Computed values

* GeIBr2 [#12], pressure: 4 GPa: HSE06+D3 longest distance from I to its first shell of neighbours 2.463 Å, change in volume -27.23 %